Calculated properties

| crystal | symmetry | case | functional | remark | result |
|---|---|---|---|---|---|
| YPt2Cu | P4/mmm | - | r2SCAN meta-GGA | - | main component Vzz of the EFG tensor at Pt 20.7 ×10²¹ V/m²; EFG asymmetry parameter η at the Pt site 0.62 |
| RbLi2AcI6 | R-3 | - | r2SCAN+rVV10 | - | formation energy relative to the convex hull 74 meV/atom |
| CuNb13O33 | C2/m | Cu on Nb's site, site 4i at 0.14 0 0.97 | r2SCAN with HSE06 band edges | further charges may be stable; By its imaginary polar vibration the perfect crystal would distort at 0 K, and these numbers are for the undistorted form | classical barrier height Eb for radiationless electron capture at defect charge -2 0.51 eV; emission maximum assuming radiative electron capture by a center of charge -2 1.15 eV |
| copper(II) nitrate | P-1 | - | r2SCAN+rVV10 | - | one-dimensional r.m.s. amplitude of vibration of copper atoms at 0 K 0.046 Å; one-dimensional r.m.s. amplitude of vibration of nitrogen atoms at 0 K 0.053 Å; one-dimensional r.m.s. amplitude of vibration of oxygen atoms at 0 K 0.064 Å |
| Ba2Ir2As2N | P-1 | - | r2SCAN meta-GGA | - | abs(CQ) for Ir 89.6 MHz; highest pure quadrupole resonance frequency of iridium 46.0 MHz |
| PtCu3Zn6 | P21/m | - | r2SCAN meta-GGA | - | main component Vzz of the EFG tensor at Pt 2.43 ×10²¹ V/m²; EFG asymmetry parameter η at the Pt site 0.37 |
| SrBiMnFeO₆ | R3 | - | r2SCAN+U | - | rms displacement of Fe along c at 298 K 0.065 Å; r.m.s. amplitude of thermal vibration of Fe transverse to the c-axis at T = 298 K 0.064 Å; rms displacement of O along c at 298 K 0.082 Å; r.m.s. amplitude of thermal vibration of O transverse to the c-axis at T = 298 K 0.082 Å |
| TmAu | Cmcm | - | r2SCAN meta-GGA | - | main component Vzz of the EFG tensor at Au 22.3 ×10²¹ V/m²; EFG asymmetry parameter η at the Au site 0.15; abs(CQ) for Au 295 MHz; highest pure quadrupole resonance frequency of gold 148 MHz |
| ThIr₃B₂ | P6/mmm | - | r2SCAN meta-GGA | - | abs(CQ) for Ir 201 MHz; highest pure quadrupole resonance frequency of iridium 112 MHz; main component Vzz of the EFG tensor at B -0.36 ×10²¹ V/m²; abs(CQ) for B 0.350 MHz; highest pure quadrupole resonance frequency of boron 0.175 MHz |
| SnS on Bi2Te2S | - | - | r2SCAN+rVV10 with HSE06 band edges | unreliable, as it has next to no gap; this method failed a lab check: barrier for holes | valence band offset ΔEv (positive if lower in SnS) -0.424 eV |
| TlIrCl6 | R-3m | - | r2SCAN+rVV10 | - | main component Vzz of the EFG tensor at Ir 15.7 ×10²¹ V/m²; EFG asymmetry parameter η at the Ir site 0.00; abs(CQ) for Ir 310 MHz; highest pure quadrupole resonance frequency of iridium 155 MHz |
| Ba₂YGaTe₅ | Cmc2₁ | - | r2SCAN+rVV10 | - | one-dimensional r.m.s. amplitude of vibration of barium atoms at 0 K 0.042 Å; one-dimensional r.m.s. amplitude of vibration of yttrium atoms at 0 K 0.043 Å; one-dimensional r.m.s. amplitude of vibration of gallium atoms at 0 K 0.048 Å; one-dimensional r.m.s. amplitude of vibration of tellurium atoms at 0 K 0.042 Å |
| chrome carbide | Pnma | - | r2SCAN + SOC | - | magnetocrystalline anisotropy coefficient 0.020 MJ/m³; MAE 0.0018 meV per magnetic atom |
| Ca₃ZnPu₂N₆ | C2/m | - | r2SCAN shifted to the HSE06 gap | - | refractive index extrapolated to infinite wavelength 2.46; optical permittivity ε_opt 6.08; real refractive index (589 nm) 2.64; long-wavelength refractive-index anisotropy 0.512; birefringence Δn at 589 nm 0.598; E_onset (direct absorption, α = 1/μm) 2.60 eV |
| Zr2FeGe2 | P4/mbm | - | r2SCAN + SOC | - | orbital magnetic moment of iron with spins along the a axis 0.075 μB |
| YAgSe₂ | P2₁2₁2₁ | - | HSE06 + SOC | - | S (undoped, τ ∝ 1/DOS, 900 K) 818 μV K⁻¹ |
| Sr2NbN3 | C2/c | S on N's site, site 8f at 0.17 0.34 0.37, in the growth that favours it most | r2SCAN with HSE06 band edges | - | defect formation enthalpy with the Fermi energy at midgap 1.31 eV |
| TiCoRhIr | Pmmm | - | r2SCAN meta-GGA | - | EFG asymmetry parameter η at the Co site 0.41 |
| La6PdSb2 | P-62m | - | r2SCAN+rVV10 | - | main component Vzz of the EFG tensor at Pd 11.4 ×10²¹ V/m²; EFG asymmetry parameter η at the Pd site 0.10; abs(CQ) for Pd 181 MHz; highest pure quadrupole resonance frequency of palladium 54.3 MHz; main component Vzz of the EFG tensor at Sb 0.85 ×10²¹ V/m²; EFG asymmetry parameter η at the Sb site 0.40 |
| Ba₂VN₃ | Cmce | Nᵢ defect, Δμ at the growth limit of lowest defect ΔHf | r2SCAN with HSE06 band edges | further charges may be stable | defect formation energy at the valence band maximum (q = +3) 0.84 eV; defect formation energy at the valence band maximum (q = +2) 0.89 eV |
| Ba₂P | Cmce | - | r2SCAN+rVV10 | - | plasma energy 0.88 eV; square root of the mean-square Fermi velocity 2.52 ×10⁵ m/s; ρλ 188 ×10⁻¹⁶ Ω m²; ωp,min 0.33 eV; largest intraband plasma frequency 1.40 eV; product of resistivity and electron mean free path along the most favourable axis 83.4 ×10⁻¹⁶ Ω m² |
| Nb2Mn3Ir | C2 | - | r2SCAN meta-GGA | - | calculated bandgap 0.00 eV |
| rubidium metavanadate | Pbcm | p-type carriers | HSE06 + SOC | The holes are so heavy that they may hop rather than move in bands, which the calculation assumes | largest ratio of power factor to scattering time at room temperature 20 ×10¹⁰ W/(m K² s); largest ratio of power factor to scattering time at 600 K 28 ×10¹⁰ W/(m K² s); largest ratio of power factor to scattering time at 900 K 29 ×10¹⁰ W/(m K² s) |
| BaMgAsF | P4/nmm | F(As) defect, Δμ at the growth limit of lowest defect ΔHf | r2SCAN with HSE06 band edges | further charges may be stable | defect formation energy at the valence band maximum (q = +1) 0.28 eV |